First-principles data

According to MACE-MPA-0 (machine-learned potential), Li6NiCl8 [Fm-3m] has an E_f of -1.67 eV per atom.
According to rigid-ion Morse (force field), LiCuO [I4/mmm] (under +1.12% shear between [110] and [001]) has a strain energy per atom of -0.018 meV per atom and a stress in shear of -0.044 GPa.
At the rVV10 level, a 2D sheet of NbWS2Te2 (+1% in-plane biaxial strain) (remark: doubtful) shows a work function Φ of 4.94 eV.
According to DFT-PBE, GeBiInTe4 [I-4m2] (pressurized to 6 GPa) has a volumetric change of -11.43 %.